First-principles data

GaAs (F-43m), in tension along [211], other stresses relaxed; r²SCAN; min. Ga-As distance at max. stress (neighbors defined at zero strain) 2.45 Å; length of the longest original Ga–As bond at the stress maximum 2.80 Å